Calculated properties

PBEsol on HSE06 geometries gives Co_Zr in baddeleyite (zirconium oxide) (charge -1, spin 2, about C1 symmetry, nucleus: Zr with 7 O at 2.05 to 2.29 Å, 3.82 Å from the atom with the most spin) (remark: hardly checked against measurements for such a metal; the isotropic part is numerically unsure by about 3 MHz; the isotropic part lacks core polarization) an isotropic ⁹¹Zr hyperfine coupling a of -5.90 MHz.